DFT results

Q: What does HSEsol give for La2IrPd (P4/mmm)?
A: The DOS within ~0.2 eV of EF is 0.391 states/eV per atom and the average Fermi velocity is 7.542 10⁵ m/s.

Task: estimate the HSE result for a neutral Vac_Hf center in a sheet of Hf2TiTe6 (27 atoms/cell) (remark: doubtful).
Answer: DOS within ~0.4 eV of EF 0.315 states/eV per atom

Q: What does HSE give for Al substituting for Zn in Cu4Zn3 (R-3) (16.7% Al)?
A: The DOS within ~0.4 eV of EF is 0.208 states/eV per atom.

Q: What does optB86b-vdW give for a Si_Sn center (5-fold site) in Ba2Pd4AuSn3 (P-4m2) (doped with 16.7% silicon)?
A: The DOS within ~0.4 eV of EF is 0.523 states/eV per atom.

Task: estimate the HSE03 result for the (010) surface of La2PtSi2 (C2/m) (4.3 Å film).
Answer: DOS within ~0.2 eV of EF 0.652 states/eV per atom

Q: What does r²SCAN give for Au3Cu2Ge (P4/mmm)?
A: The volume per atom is 15.7 Å³/atom.

Task: estimate the HSE result for a Bi_Ge center in GeSi7 (P-4m2) (substituted fraction x = 1/4) (remark: doubtful: it includes the strain energy of another functional's geometry).
Answer: energy of substitution 1.79 eV

Task: estimate the HSE result for a neutral Co vacancy in CoAgCu (C2/m) (36-atom cell).
Answer: DOS within ~0.4 eV of EF 0.245 states/eV per atom, spin polarization around the Fermi energy -20.47 %, M_tot per cell 22.58 μB and max. atomic spin moment ms 2.210 μB